First-principles data

| compound | system | method | remark | work function [eV] |
|---|---|---|---|---|
| TiMoReS6 | neutral Mo-on-S antisite (next to 2 Mo and 1 Ti) in a sheet, 27-atom cell | HSE06 | doubtful | 5.1 |